With DFT (r2SCAN), we obtain for CsFeCrO<sub>4</sub> (cesium iron chromium oxide) (space group P6<sub>3</sub>) a splitting between majority- and minority-spin CBMs of 1.93 eV.
With r²SCAN+rVV10, we obtain for Na<sub>2</sub>MnSe<sub>3</sub> (sodium manganese selenide) (space group C2/m) a splitting between majority- and minority-spin CBMs of 0.00 eV.
With DFT (r2SCAN), we obtain for alpha-CrF4 (space group P42/mnm) a splitting between majority- and minority-spin CBMs of 0.00 eV.
Calculations on Ni<sub>2</sub>CrTiO<sub>6</sub> (nickel chromium titanium oxide) (space group R3) with DFT (r2SCAN) yield a splitting between majority- and minority-spin CBMs of 1.53 eV.
Calculations on tetragonal FeCr<sub>2</sub>O<sub>4</sub> with r²SCAN+U yield a splitting between majority- and minority-spin CBMs of 0.21 eV.
With r²SCAN+rVV10, we obtain for Cl4 Cr2 Ni1 S2 (space group C2/m) a splitting between majority- and minority-spin CBMs of 0.00 eV.
Calculations on Br1 Cr1 S1 (space group Pmmn) with r²SCAN+rVV10 yield a splitting between majority- and minority-spin CBMs of 1.02 eV.
Calculations on LiFeO<sub>2</sub> (lithium iron oxide) (space group Fd-3m) with r²SCAN+U yield a splitting between majority- and minority-spin CBMs of 3.77 eV.